Compound & Space group & Functional & Mean atomic volume [Å^3/atom] \\
\hline
orthorhombic Rh$_{3}$ScO$_{6}$ & Cmmm & r2SCAN & 11.1 \\